DFT results

| crystal | space group | case | method | remark | surface energy [J m-2] | lab value |
|---|---|---|---|---|---|---|
| (0 1 2)-oriented TaCoSi surface | Pnma | nonmagnetic calculation | r²SCAN | - | 3.0 | - |
| Rb2MoO4 | C2/m | (11-1) surface | r2SCAN+rVV10 | - | 0.3 | - |
| YScAl | P63/mmc | (0001) surface | r²SCAN | - | 1.2 | - |
| (0 1 0)-oriented NaPb3Te4 surface | Cmmm | - | r2SCAN+rVV10 | - | 0.3 | - |
| CaMgFe2Ti2(PO4)6 | R3 | (2-1-16) surface | r2SCAN+U | perhaps lowered by a distortion | 0.8 | - |
| (1 1 1)-oriented Rb2Zn3F8 surface | C2/m | - | r2SCAN+rVV10 | - | 0.4 | - |
| Tl | Fm-3m | (001) surface | r²SCAN | - | 0.4 | Tl (phase not stated): mean surface energy = 0.562 J/m² (545 K, in vacuum or argon) |
| (10-11)-oriented Ba8La15RhO32 surface | R-3m | - | r²SCAN | - | 0.8 | - |